Simulation summary

Calculations on Cl at the Ru(0001)/Ti(0001) coincidence interface (one solute atom per 1.01 nm², matched at 16:13 surface cells, rotated by 13.9°, Ti strained by 2.2% and 2.2%) with DFT (r2SCAN) (remark: not checked against measurements; an idealized interface, with no sites tried inside the Ti; a lower structure may exist; a lower, rearranged form isn't counted; the conductor would break within itself first) yield a free-surface segregation energy of a substitutional solute in ruthenium, segregated to the Ru fracture surface (negative if bound) of -6.40 eV.

Calculations on vanadium at the coincidence interface joining Ru(0001) to β-Si3N4(0001) (one solute atom per 1.58 nm², matched at 25:3 surface cells, rotated by 30°, Si3N4 strained by 2.6% and 2.6%) with DFT (r2SCAN) (remark: not checked against measurements; an idealized interface, with no sites tried inside the Si3N4; the fracture surfaces are metastable) yield a free-surface segregation energy of a substitutional solute in ruthenium, segregated to the Ru fracture surface (negative if bound) of -0.59 eV.

Calculations on In at the [1-210](20-21) STGB in hcp Ru (tilt axis [1-210], boundary plane (20-21)) (one solute atom per 0.72 nm²) with DFT (r2SCAN) (remark: not checked against measurements; the host has moments that may be an artifact) yield an E_seg^FS (substitutional site in bulk Ru → most stable site on either fracture surface, negative = bound) of -2.70 eV.

With DFT (r2SCAN), we obtain for Al at the coincidence interface of Ru(0001) with Si-terminated 3C-SiC(111) (one solute atom per 0.76 nm², matched at 4:3 surface cells, rotated by 30°, SiC strained by 1.4% and 1.4%) (remark: not checked against measurements; an idealized interface, with no sites tried inside the SiC; a lower, rearranged form on a fracture surface isn't counted; includes a transfer of charge that parted faces wouldn't have) a free-surface segregation energy of a solute from a substitutional site in bulk Ru to the SiC fracture surface (negative if bound) of -0.57 eV.